Calculated properties

Compound & Case & Theory & Nb–Br distance (bond broken in the reaction) [Å] & Mayer bond order (MBO) of the Nb–Br bond cleaved during the reaction & Al–N distance (bond broken in the reaction) [Å] & Mayer bond order (MBO) of the Al–N bond cleaved during the reaction & r_Nb–N (bond formed during the reaction) [Å] & Mayer bond index of the Nb-N bond that the reaction creates \\
\hline
transition state of the gas-phase ligand exchange NbBr5 + Al(N(CH3)2)3 → Nb(N(CH3)2)Br4 + Al(N(CH3)2)2Br & step 2 of 2 on the singlet surface & ωB97X-D3(BJ) & 2.72 & 0.73 & 1.97 & 0.53 & 2.14 & 0.71 \\